DFT results

crystal, symmetry, method, remark, result
BaYAlO4, Imma, TASK, -, calculated smallest direct gap 4.621 eV
Sc2RuPd, Fm-3m, PBEsol, -, compression modulus 145 GPa
WTe2, P-6m2, rev-vdW-DF2, doubtful: two programs disagree under rev-vdW-DF2, m_h* (harmonic average over directions) 1.742 m0
Cs3LuF6, Fm-3m, HSE06+BSE, doubtful, E_B of the lowest-lying direct exciton 2.286 eV; first bright exciton energy E_X 5.556 eV; index of refraction at 589 nm (excitons included) 1.506
Cs2CdClI3, Immm, PBEsol, -, G_VRH 4.62 GPa; VRH-averaged elastic modulus E 12.55 GPa; polycrystalline Poisson's ratio ν (Hill average) 0.358; polycrystalline P-wave velocity 2.163 km s⁻¹; isotropic aggregate V_S 1.017 km s⁻¹
Ti6MoCo5, Immm, SevenNet-0 (machine-learned potential), without LO-TO splitting, top zone-centre optical mode 253 cm-1
TaVPd10, C2/m, BEEF-vdW, -, density of electronic states g(E) within roughly 0.4 eV on either side of the Fermi level 0.817 states/eV per atom; spin polarization near E_F 25.83 %; largest local magnetic moment (spin contribution) 1.413 μ_B
Nb3Mo2Cu, P4/mmm, HISS, -, calculated energy gap 0.00 eV